Simulation summary

[r2SCAN] L12 ScGa₃: imaginary dielectric function ε2 (interband only) at 3 eV = 14, imaginary dielectric function ε2 (interband only) at 5 eV = 9.7
[r2SCAN] HfZr₂Rh₂PdAl₃ (space group Amm2): imaginary dielectric function ε2 (interband only) at 0.5 eV = 44, imaginary dielectric function ε2 (interband only) at 0.75 eV = 16, imaginary dielectric function ε2 (interband only) at 1 eV = 26, imaginary dielectric function ε2 (interband only) at 1.25 eV = 32, imaginary dielectric function ε2 (interband only) at 1.5 eV = 30, imaginary dielectric function ε2 (interband only) at 2 eV = 27
[r2SCAN] LaAgGa (space group Pmma): imaginary dielectric function ε2 (interband only) at 3 eV = 8.7, imaginary dielectric function ε2 (interband only) at 5 eV = 7.3
[r²SCAN+rVV10] Y₆C₂O (space group C2/m): imaginary dielectric function ε2 (interband only) at 0.5 eV = 30, imaginary dielectric function ε2 (interband only) at 0.75 eV = 14, imaginary dielectric function ε2 (interband only) at 1 eV = 20, imaginary dielectric function ε2 (interband only) at 1.25 eV = 17, imaginary dielectric function ε2 (interband only) at 1.5 eV = 12, imaginary dielectric function ε2 (interband only) at 2 eV = 7.6
[r2SCAN] Cu₅InSi (space group P4/mmm): imaginary dielectric function ε2 (interband only) at 0.5 eV = 48, imaginary dielectric function ε2 (interband only) at 0.75 eV = 26, imaginary dielectric function ε2 (interband only) at 1 eV = 12, imaginary dielectric function ε2 (interband only) at 1.25 eV = 9.8, imaginary dielectric function ε2 (interband only) at 1.5 eV = 7.9, imaginary dielectric function ε2 (interband only) at 2 eV = 7.2
[r2SCAN] HfRh (space group Immm): imaginary dielectric function ε2 (interband only) at 0.5 eV = 46, imaginary dielectric function ε2 (interband only) at 0.75 eV = 41, imaginary dielectric function ε2 (interband only) at 1 eV = 30, imaginary dielectric function ε2 (interband only) at 1.25 eV = 24, imaginary dielectric function ε2 (interband only) at 1.5 eV = 22, imaginary dielectric function ε2 (interband only) at 2 eV = 22
[r²SCAN+rVV10] Sn₄TeSe₃ (space group Pm): imaginary dielectric function ε2 (interband only) at 3 eV = 20, imaginary dielectric function ε2 (interband only) at 5 eV = 4.3
[r2SCAN] MgCu₂Zn (space group Fm3̄m): imaginary dielectric function ε2 (interband only) at 0.5 eV = 50, imaginary dielectric function ε2 (interband only) at 0.75 eV = 9.8, imaginary dielectric function ε2 (interband only) at 1 eV = 3.7, imaginary dielectric function ε2 (interband only) at 1.25 eV = 1.8, imaginary dielectric function ε2 (interband only) at 1.5 eV = 1.0, imaginary dielectric function ε2 (interband only) at 2 eV = 2.7
[r2SCAN] IrPdPt (space group P3m1): imaginary dielectric function ε2 (interband only) at 0.5 eV = 222, imaginary dielectric function ε2 (interband only) at 0.75 eV = 124, imaginary dielectric function ε2 (interband only) at 1 eV = 70, imaginary dielectric function ε2 (interband only) at 1.25 eV = 45, imaginary dielectric function ε2 (interband only) at 1.5 eV = 31, imaginary dielectric function ε2 (interband only) at 2 eV = 21
[r2SCAN] ScMnGa2 (space group Cmcm): imaginary dielectric function ε2 (interband only) at 3 eV = 13, imaginary dielectric function ε2 (interband only) at 5 eV = 10
[r2SCAN] Sc₂Pd₂Ga (space group C2/c): imaginary dielectric function ε2 (interband only) at 3 eV = 11, imaginary dielectric function ε2 (interband only) at 5 eV = 8.9
[r2SCAN] Tb2Ru3Si5 (space group Ibam): imaginary dielectric function ε2 (interband only) at 0.5 eV = 33, imaginary dielectric function ε2 (interband only) at 0.75 eV = 33, imaginary dielectric function ε2 (interband only) at 1 eV = 25, imaginary dielectric function ε2 (interband only) at 1.25 eV = 19, imaginary dielectric function ε2 (interband only) at 1.5 eV = 19, imaginary dielectric function ε2 (interband only) at 2 eV = 15